First-principles data

We ran MACE-MPA-0+D3(BJ) (machine-learned potential) on AgInSnTeSe3 in P1 and found that its mean atomic volume is 29 Å^3/atom.
We ran DFT-LDA on cubic MnGa4 in Im-3m, no. 229 (+2% (001) biaxial strain, out-of-plane dimension fixed) and found that its net spin moment is 0.0 μ_B/atom.